Computed values

cubic Sc2O3 [Ia-3, no. 206], N-H pair (N(O)–H(i)), charge 0, atom: O with 4 Sc at 2.06 to 2.19 Å, 2.7 Å from the defect by PBEsol ΔSCF on r2SCAN geometries (remark: such values missed their lab check) -> O 1s core-electron binding energy shift (ΔCEBE) relative to the pristine lattice -0.08 eV
hydroxylated α-cristobalite SiO2(101) (single silanols, 4.9 OH/nm²), O atom (in C4H11HfO2; bonded to C and Hf; one of 2 alike) of the adsorbed product of the step O-Hf(OEt)3* → O-HfH(OEt)2* + MeCH=O (earlier: Hf(OEt)4 monomer binds at O-H and loses OEt as EtOH), coverage 0.61 per nm² by PBEsol ΔSCF on r2SCAN+rVV10 geometries (remark: not checked against measurements; the product may have lower forms) -> core-level O 1s binding-energy shift (relative to O bonded to C and Hf in gaseous Hf(OEt)4, a mean over 4 such atoms) 0.23 eV
amorphous GaZnO_x (Ga/Zn = 1/2), O atom (neighbours Ga at 1.89 Å (which has 3 O), Ga at 1.89 Å (5 O), Zn at 1.96 Å (4 O); 3.18 Å from the defect) at an O vacancy (charge 0; the missing O was bonded to 2 Ga and 1 Zn; nearest metals Zn at 1.5 Å, Ga at 1.9 Å, Ga at 2.4 Å, Ga at 2.9 Å and Zn at 3.2 Å) by HSE06 ΔSCF on r2SCAN geometries (remark: not checked against measurements; a learned potential made the glass; includes a lasting rearrangement of the glass) -> oxygen 1s core-level binding energy minus its mean value in the film without defects -0.70 eV
a-In–Ga–Zn–O with cation ratio In:Ga:Zn = 1:3:2, O atom (neighbours Ga at 1.85 Å (which has 4 O), Ga at 1.89 Å (4 O), Ga at 1.98 Å (5 O), In at 2.49 Å (6 O); 2.43 Å from the defect) at an O vacancy (charge +2; the missing O was bonded to 1 In, 2 Ga and 1 Zn; nearest metals In at 2.0 Å, Ga at 2.3 Å, Zn at 2.4 Å, Ga at 2.4 Å and In at 2.7 Å) by r2SCAN ΔSCF (remark: not checked against measurements; a learned potential made the glass; includes a lasting rearrangement of the glass; without the cell's charged background, about 0.2 eV higher per unit of positive charge) -> oxygen 1s core-level binding energy minus its mean value in the film without defects 0.82 eV